Simulation summary

r2SCAN meta-GGA gives AlCuZn2 (Pmmn, orthorhombic) a lattice constant a of 4.232 Å, a lattice constant b of 5.265 Å, a lattice constant c of 4.874 Å, a density of 6.768 g/cm³, a mean distance to the nearest neighbour of 2.612 Å and a shortest distance between two atoms of 2.604 Å.
r2SCAN meta-GGA predicts that a neutral Hf vacancy (20-fold site) in Hf3Pd2Al7 (C2/m) (36-atom cell) has a mean outward shift of the defect site's first shell of neighbours of 0.013 Å and a largest shift of a host atom of 0.043 Å.
MACE-MPA-0 (machine-learned potential) predicts that C3CrTaZr (Imm2, orthorhombic) (remark: without LO-TO splitting) has a top optical phonon of 650 cm-1.
HSE06 hybrid DFT predicts that a 2D sheet of Se4Te2Zr3 (remark: doubtful) has an ionization energy of 5.46 eV.
r²SCAN+D3(BJ) predicts that the (110) surface plane of AlZn3 (P4/mmm, tetragonal) (7.8 Å film) has a density of states within about 0.2 eV of the Fermi level of 0.378 states/eV per atom.
r2SCAN meta-GGA gives a P substitutional on N (site 1 of 3) in C2Cr2Hf3N3 (R3m, rhombohedral) (1 in 12) a density of states within about 0.4 eV of the Fermi level of 0.331 states/eV per atom, a spin polarisation near the Fermi level of 22.27 % and a largest spin moment on one atom of 2.477 μB.
HSE03 gives a Hg substitutional on Cd in a sheet of CdI2 (cadmium iodide) (1 in 12) an ionization energy of 6.87 eV.
SOGGA gives Co4P4SeTe3 (Pc, monoclinic) an energy of formation of -0.47 eV/atom.
GGA-PBEsol predicts that a neutral native Te interstitial in SnTe2 (tin ditelluride) (P-3m1, trigonal) (27-atom cell, Te-rich) (remark: doubtful: the cell, or its vacuum, may be too small for this result) has a defect formation energy of 1.79 eV.
HSE06 hybrid DFT predicts that the (110) surface plane of Al5Ni4Ti (P4/mmm, tetragonal) (8.0 Å film) has a work function of 4.64 eV.
r2SCAN meta-GGA gives the (110) surface of Sc3Co2Pd (P4/mmm) (6.7 Å film) a spin polarisation near the Fermi level of -5.47 % and a largest spin moment on one atom of 1.455 μB.
GGA-PBEsol predicts that LaNi4Ti7 (Imm2, orthorhombic) (far pair) has a density of states within about 0.4 eV of the Fermi level of 1.468 states/eV per atom and an interaction energy of the pair (negative for attraction) of -0.260 eV.